Calculated properties

Formula	Space group	Functional	Result
Mn2 O1 Se1	Pna2_1	r²SCAN	spin polarisation of the current along its most favourable direction 0.0 %; max. AM spin splitting 0.00 eV; average altermagnetic spin splitting 0.000 eV; E(lowest non-altermagnetic order) − E(lowest altermagnetic order) -28.1 meV per magnetic atom
BaNi2(AsO4)2	R-3	r2SCAN+U	spin polarisation of the current along its most favourable direction 0.0 %; max. AM spin splitting 0.00 eV; average altermagnetic spin splitting 0.000 eV
Ba2 Ni1 O6 Ta1	Fm-3m	r2SCAN+U	spin polarisation of the current along its most favourable direction 0.0 %; max. AM spin splitting 0.00 eV; average altermagnetic spin splitting 0.000 eV
Mg1 Ni1 S4	P2_1/c	r²SCAN	spin polarisation of the current along its most favourable direction 0.0 %; max. AM spin splitting 0.00 eV; average altermagnetic spin splitting 0.000 eV; E(lowest non-altermagnetic order) − E(lowest altermagnetic order) -47.6 meV per magnetic atom
Fe1 O5 Si1 Ti1	C2/c	r²SCAN	spin polarisation of the current along its most favourable direction 0.0 %; max. AM spin splitting 0.00 eV; average altermagnetic spin splitting 0.000 eV; E(lowest non-altermagnetic order) − E(lowest altermagnetic order) -4.7 meV per magnetic atom
F6 V1 Zr1	Fm-3m	r²SCAN	spin polarisation of the current along its most favourable direction 0.0 %; max. AM spin splitting 0.00 eV; average altermagnetic spin splitting 0.000 eV
Cu2 K2 O6 Te1	C2/m	r²SCAN	spin polarisation of the current along its most favourable direction 0.0 %; max. AM spin splitting 0.00 eV; average altermagnetic spin splitting 0.000 eV
Au1 F3 Fe2	I-4m2	r2SCAN+U	spin polarisation of the current along its most favourable direction 0.0 %; max. AM spin splitting 0.00 eV; average altermagnetic spin splitting 0.000 eV; E(lowest non-altermagnetic order) − E(lowest altermagnetic order) -19.0 meV per magnetic atom
Mn2GeO6	P21	r²SCAN	spin polarisation of the current along its most favourable direction 0.0 %; max. AM spin splitting 0.00 eV; average altermagnetic spin splitting 0.000 eV; E(lowest non-altermagnetic order) − E(lowest altermagnetic order) -3.7 meV per magnetic atom
brownmillerite Ca2MnAlO5	-	r2SCAN+U	spin polarisation of the current along its most favourable direction 0.0 %; max. AM spin splitting 0.00 eV; average altermagnetic spin splitting 0.000 eV; E(lowest non-altermagnetic order) − E(lowest altermagnetic order) -5.1 meV per magnetic atom
Ca2 Gd1 O6 Ru1	C2/m	r²SCAN	spin polarisation of the current along its most favourable direction 0.0 %; max. AM spin splitting 0.00 eV; average altermagnetic spin splitting 0.000 eV
Cr2 Fe2 Li3 O8	C2/m	r2SCAN+U	spin polarisation of the current along its most favourable direction 0.0 %; max. AM spin splitting 0.00 eV; average altermagnetic spin splitting 0.000 eV
titanium(III) oxyfluoride	Pna2_1	r2SCAN+U	spin polarisation of the current along its most favourable direction 0.0 %; max. AM spin splitting 0.00 eV; average altermagnetic spin splitting 0.000 eV; E(lowest non-altermagnetic order) − E(lowest altermagnetic order) -1.0 meV per magnetic atom
Cr2 H7 K1	Amm2	r²SCAN	spin polarisation of the current along its most favourable direction 0.0 %; max. AM spin splitting 0.00 eV; average altermagnetic spin splitting 0.000 eV; E(lowest non-altermagnetic order) − E(lowest altermagnetic order) -204.9 meV per magnetic atom
CuMnInTe3	Cc	r²SCAN	spin polarisation of the current along its most favourable direction 0.0 %; max. AM spin splitting 0.00 eV; average altermagnetic spin splitting 0.000 eV; E(lowest non-altermagnetic order) − E(lowest altermagnetic order) -2.5 meV per magnetic atom
Sr2Co2O5	Pnma	r2SCAN+U+rVV10	spin polarisation of the current along its most favourable direction 0.0 %; max. AM spin splitting 0.00 eV; average altermagnetic spin splitting 0.000 eV; E(lowest non-altermagnetic order) − E(lowest altermagnetic order) -4.5 meV per magnetic atom
Au1 La2 O6 Ru1	Pnnm	r²SCAN	spin polarisation of the current along its most favourable direction 0.0 %; max. AM spin splitting 0.00 eV; average altermagnetic spin splitting 0.000 eV; E(lowest non-altermagnetic order) − E(lowest altermagnetic order) -8.1 meV per magnetic atom
Cl6 Cr2 Fe1	Pnnm	r2SCAN+U	spin polarisation of the current along its most favourable direction 0.0 %; max. AM spin splitting 0.00 eV; average altermagnetic spin splitting 0.000 eV; E(lowest non-altermagnetic order) − E(lowest altermagnetic order) -7.0 meV per magnetic atom
Br3 K1 Ni1	Pnma	r2SCAN+U+rVV10	spin polarisation of the current along its most favourable direction 0.0 %; max. AM spin splitting 0.00 eV; average altermagnetic spin splitting 0.000 eV; E(lowest non-altermagnetic order) − E(lowest altermagnetic order) -0.3 meV per magnetic atom
double perovskite Ba2NiMoO6	Fm-3m	r2SCAN+U	spin polarisation of the current along its most favourable direction 0.0 %; max. AM spin splitting 0.00 eV; average altermagnetic spin splitting 0.000 eV
tetragonal lithium manganese(III) oxide	-	r²SCAN	spin polarisation of the current along its most favourable direction 0.0 %; max. AM spin splitting 0.00 eV; average altermagnetic spin splitting 0.000 eV; E(lowest non-altermagnetic order) − E(lowest altermagnetic order) -0.4 meV per magnetic atom
F2 K1 O2 Os1	I4/mcm	r2SCAN+rVV10	spin polarisation of the current along its most favourable direction 0.0 %; max. AM spin splitting 0.00 eV; average altermagnetic spin splitting 0.000 eV
pyrite-type manganese diselenide	Pa-3	r2SCAN+rVV10	spin polarisation of the current along its most favourable direction 0.0 %; max. AM spin splitting 0.00 eV; average altermagnetic spin splitting 0.000 eV; E(lowest non-altermagnetic order) − E(lowest altermagnetic order) -3.0 meV per magnetic atom
LiCu2F6	P42/mnm	r²SCAN	spin polarisation of the current along its most favourable direction 0.0 %; max. AM spin splitting 0.00 eV; average altermagnetic spin splitting 0.000 eV; E(lowest non-altermagnetic order) − E(lowest altermagnetic order) -43.3 meV per magnetic atom